DFT results

When a nanosheet of monoclinic GeP (2 ML) is calculated with r2SCAN+D3(BJ), the ionization potential (IP) is 5.4 eV. When the (101) surface of MgTaNbO6 (P-421m) (8.4 Å film) is calculated with GGA-PBEsol, the ionization potential (IP) is 7.7 eV. We ran GGA-PBEsol on the (001) surface of LuGaO3 (C2/m) (11.9 Å film) and found that its ionization potential (IP) is 6.5 eV. We ran r2SCAN+rVV10 on a nanosheet of ScGeSbTe4 (R3m, no. 160) (1-layer slab) (remark: doubtful) and found that its ionization potential (IP) is 5.0 eV. When a sheet of BiSb3Se4Te2 is calculated with GGA-PBEsol, the ionization potential (IP) is 5.5 eV. We ran revTPSS on the (10-10) CsNiCl3-type CsCdBr3 surface (6.6 Å slab) and found that its ionization potential (IP) is 5.8 eV. We ran PBE+D4 on the (110) surface of LiH (Fm-3m) (12.6 Å film) and found that its ionization potential (IP) is 4.3 eV. When a nanosheet of MgAl2H8 (P-3m1, no. 164) (1-layer slab) is calculated with PBEsol+D3(BJ), the ionization potential (IP) is 7.7 eV. We ran HSE03 on the (0 1 0) AgAlSSe surface (Cc, no. 9) (4.2 Å slab) and found that its ionization potential (IP) is 6.8 eV. We ran DFT-LDA on the (0 0 1) surface of karrooite (MgTi2O5) (10.1 Å slab) and found that its ionization potential (IP) is 6.4 eV. We ran GGA-PBE on a nanosheet of PbSe (Cmcm, no. 63) (1-layer slab) and found that its ionization potential (IP) is 4.4 eV. When a sheet of InGaSe2 is calculated with DFT-LDA (remark: doubtful), the ionization potential (IP) is 6.0 eV.